Computed values

* F occupying the oxygen site in a-InGaZnO4 cooled from the melt at 270 K/ps, O site with Zn–O = 1.93 Å and In–O = 2.06, 2.13 Å before defect formation: HISS (remark: a learned potential made the glass; not checked against measurements; one site in one model) Fermi level, counted upwards from the conduction band minimum, at which the ion takes two electrons and parts into a neutral O vacancy and a distant ion (charge +1) 0.50 eV